Simulation summary

MS1 run on BaSr3Mg2Sb2As2 in Cm (remark: doubtful) finished: electron effective mass = 0.38 m_e
r2SCAN run on LaAs2O4Br in P4/mmm finished: electron effective mass = 0.20 m_e
HLE17 run on Ca2MgBiAs in Cmc21 finished: electron effective mass = 0.42 m_e
PBEsol run on CaBi2O6 in P-31m finished: electron effective mass = 0.33 m_e